First-principles data

crystal & symmetry & case & functional & remark & result \\
\hline
Si-Si bond cleavage in Si(SiH$_3$)(OH)$_2$-SiH$_3$ (a cluster model of silicon) by HF$_2$⁻ in aqueous solution & - & associative pathway, 4 additional explicit waters, etchant concentration 1 mol/L & ωB97M-V/C-PCM//B3LYP-D4 & this method missed its lab check & Gibbs free energy of association of the separated reactants into the reactant complex at 25 °C 8.8 kJ mol⁻¹; relative Gibbs energy of TS1 (Si-F bond forming and H transfer, 25 °C, separated reactants taken as zero) 42.7 kJ mol⁻¹; relative free energy ΔG of the adduct IM1 at 25 °C (separated reactants taken as zero) 22.8 kJ mol⁻¹; Gibbs energy ΔG at 25 °C of transition state 2 (2 hydrogen transfers) referenced to infinitely separated reactants 37.8 kJ mol⁻¹; ΔG of the second intermediate vs. separated reactants (adduct, 25 °C) 31.3 kJ mol⁻¹; G(TS3) − G(separated reactants), Si–Si breaks, 25 °C 41.5 kJ mol⁻¹ \\
BaF2 & Fm-3m & fluorite-type structure, in shear on (001) along [100], other stresses relaxed & r²SCAN & - & length of the most stretched F–F bond at 17.5% shear strain 3.348 Å; length of the most stretched F–F bond at 21% shear strain 3.397 Å; length of the most stretched F–F bond at 24.5% shear strain 3.442 Å; length of the most stretched F–F bond at 28% shear strain 3.484 Å \\
gas-phase dissociative ionization e⁻ + La(OH)(OiPr)2 → La(OiPr)2⁺ + OH + 2 e⁻ & - & - & PBE0-D3(BJ)//ωB97X-D3(BJ) & not checked against measurements & thermochemical threshold E$_{th}$(0 K) 9.65 eV \\
(101) face of α-cristobalite (SiO$_2$) bearing 4.9 single silanols (≡Si–OH) per square nanometre & - & reaction O-GaEt(OH)* + H2O → O-Ga(OH)2* + C2H6 (co-reactant's ligand exchange; following O-H* + GaEt3 → O-GaEt2* + C2H6 and then O-GaEt2* + H2O → O-GaEt(OH)* + C2H6; the grafted Ga is bonded to one O and one OH of the surface), calculated in a cell of 1.63 square nanometers & HSE06-D3(BJ)//r2SCAN+rVV10 with a CCSD(T) cluster correction & not checked against measurements; includes a rearrangement of the surface & energy change on reactant adsorption (adsorbed minus separated) -0.96 eV \\